First-principles data

| Crystal | Space group | Theory | Energy of formation [eV/atom] |
|---|---|---|---|
| CoO6Sb2 | P-31m, trigonal | r2SCAN+U | -1.55 |
| Ac2Pt2Sn | P4/mbm | DFT-PBE | -1.03 |
| cubic perovskite GeO3Sr | - | DFT-r2SCAN | -2.44 |
| intermetallic GdTa4Os5 | P2/m, monoclinic | DFT-r2SCAN | -0.28 |
| KLiZnCl4 | P2 | r2SCANh | -1.86 |
| Ag2ZrTe3 (silver zirconium telluride) | C2/m, monoclinic | r2SCAN+rVV10 | -0.56 |
| intermetallic Ag2AuIn5Bi | Ima2, orthorhombic | DFT-r2SCAN | -0.07 |
| P2Se6Sn | R3, rhombohedral | r2SCAN+rVV10 | -0.23 |